compound  case  theory  remark  result
the gas-phase reaction CoF2 + SiH4 → CoHF + SiH3F  -  transition-state theory on r2SCAN-D4//PBE0-D3(BJ)  not checked against measurements; the program warned about an electronic state; oxidative addition wasn't searched  log10 k_eff (s⁻¹) per molecule at 100 Pa co-reactant pressure and 200 °C 2.3; log10 k_eff (s⁻¹) per molecule at 100 Pa co-reactant pressure and 300 °C 2.6; log10 k_eff (s⁻¹) per molecule at 100 Pa co-reactant pressure and 400 °C 2.8
β-ZrF4(100) slab  ligand transfer F* + SiCl2(CH3)2 → Cl* + SiFCl(CH3)2, which hands Cl to a top Zr atom (originally bonded to 6 F), surface unit cell of 1.54 nm²  HSE06-D3(BJ)//r2SCAN+rVV10  r2SCAN+rVV10 missed its lab check on barriers  Ea from the adsorbed state 1.04 eV; transition-state energy relative to the separated reactants 0.18 eV; backward barrier from the adsorbed product state 1.04 eV; effective activation energy Ea,eff (largest uphill climb from any state to a later one, desorption included) 1.04 eV
(110)-twinned MnP-type NiSi with Si replaced by Al at the twin boundary  solute coverage of 1.47 nm⁻²  PBEsol  not checked against measurements  segregation energy at the most favourable site relative to the corresponding bulk NiSi site, negative if bound -0.29 eV
surface reaction CH3CCHCCH_ads → CH2CCHCCH_ads + H_ads on single-crystal Mo(321)  -  optB88-vdW//rev-vdW-DF2  the same calculation in rev-vdW-DF2 missed its lab check  intrinsic activation energy of the surface step, from the adsorbed reactant 0.50 eV